1. Cl6F8NbO2Te2V (space group #8): r2SCAN+rVV10 density 3.63 g/cm³, signed distance to the hull of all other phases (positive above) 34 meV per atom, E_coh 3.97 eV per atom
2. ZnSnTcN3 (space group C222): r²SCAN density 6.75 g/cm³, signed distance to the hull of all other phases (positive above) 281 meV per atom, E_coh 4.04 eV per atom, N(E_F) 0.27 per eV per atom
3. Ba3LaO4 (space group #12): r²SCAN density 6.40 g/cm³, signed distance to the hull of all other phases (positive above) 25 meV per atom, E_coh 5.54 eV per atom, N(E_F) 0.23 per eV per atom
4. As2Mg (space group #98): r²SCAN density 3.99 g/cm³, signed distance to the hull of all other phases (positive above) 45 meV per atom, E_coh 2.90 eV per atom
5. As2CaFeLi (space group #66): r²SCAN density 4.38 g/cm³, signed distance to the hull of all other phases (positive above) 48 meV per atom, E_coh 3.58 eV per atom, N(E_F) 0.13 per eV per atom
6. Sr2Y2N3 (space group R-3m): r²SCAN density 4.69 g/cm³, signed distance to the hull of all other phases (positive above) 58 meV per atom, E_coh 5.10 eV per atom, N(E_F) 0.10 per eV per atom
7. LiS4Sc3 (space group #166): r2SCAN+rVV10 density 3.19 g/cm³, signed distance to the hull of all other phases (positive above) 26 meV per atom, E_coh 5.42 eV per atom, N(E_F) 0.38 per eV per atom
8. BeLi6O4 (space group #59): r²SCAN density 2.13 g/cm³, signed distance to the hull of all other phases (positive above) 13 meV per atom, E_coh 4.40 eV per atom
9. Hf4Ta3Mo4Os (space group R3m): r²SCAN density 13.75 g/cm³, signed distance to the hull of all other phases (positive above) 38 meV per atom, E_coh 6.88 eV per atom, N(E_F) 0.45 per eV per atom
10. AlCsFeH6 (space group #12): r2SCAN+rVV10 density 2.94 g/cm³, signed distance to the hull of all other phases (positive above) -13 meV per atom, E_coh 2.83 eV per atom
11. MnSi6C5N2 (space group I-4m2): r²SCAN density 3.56 g/cm³, E_coh 6.12 eV per atom
12. S2SbTl (space group #14): r2SCAN+rVV10 density 5.84 g/cm³, E_coh 3.21 eV per atom; vs measured: S2SbTl (weissbergite, P-1): density 6.1 g/cm³ (X-ray)
13. La4O27Ti2W7 (space group #147): r²SCAN density 7.49 g/cm³, E_coh 6.75 eV per atom, N(E_F) 0.24 per eV per atom
14. Zn5Ga20O2N22 (space group Imm2): r²SCAN density 5.57 g/cm³, signed distance to the hull of all other phases (positive above) 59 meV per atom, E_coh 4.19 eV per atom
15. NbO4Y (space group #13): r²SCAN density 5.57 g/cm³, signed distance to the hull of all other phases (positive above) -109 meV per atom, E_coh 7.11 eV per atom; vs measured: NbO4Y (C2/c): density 5.52 g/cm³
16. Rb3KBa4Ti4Nb4O24 (space group R3m): r²SCAN density 5.60 g/cm³, signed distance to the hull of all other phases (positive above) 22 meV per atom, E_coh 6.15 eV per atom